Simulation summary

gas-phase reaction [La(NEtMe)3]2 → 2 La(NEtMe)3 by a collision-limit estimate on PBE0-D3(BJ) (remark: not checked against measurements) → log10 of an upper bound on the high-pressure rate constant in s⁻¹ at 200 °C -2.1, log10 of an upper bound on the high-pressure rate constant in s⁻¹ at 300 °C 1.8, log10 of an upper bound on the high-pressure rate constant in s⁻¹ at 400 °C 4.6
gas-phase reaction TiCl4(NMe3) → TiCl4 + NMe3 by a collision-limit estimate on CCSD(T)//PBE0-D3(BJ) (remark: not checked against measurements) → log10 of an upper bound on the high-pressure rate constant in s⁻¹ at 200 °C 10.2, log10 of an upper bound on the high-pressure rate constant in s⁻¹ at 300 °C 11.7, log10 of an upper bound on the high-pressure rate constant in s⁻¹ at 400 °C 12.7
gas-phase reaction GeCl3I → GeCl3 + I by a collision-limit estimate on PBE0-D3(BJ) (remark: not checked against measurements) → log10 of an upper bound on the high-pressure rate constant in s⁻¹ at 200 °C -9.6, log10 of an upper bound on the high-pressure rate constant in s⁻¹ at 300 °C -5.0, log10 of an upper bound on the high-pressure rate constant in s⁻¹ at 400 °C -1.8
the gas-phase reaction SiH3(OMe) → SiH3 + OMe by a collision-limit estimate on r2SCAN-D4//PBE0-D3(BJ) (remark: not checked against measurements) → log10 of an upper bound on the high-pressure rate constant in s⁻¹ at 200 °C -28.5, log10 of an upper bound on the high-pressure rate constant in s⁻¹ at 300 °C -20.4, log10 of an upper bound on the high-pressure rate constant in s⁻¹ at 400 °C -14.7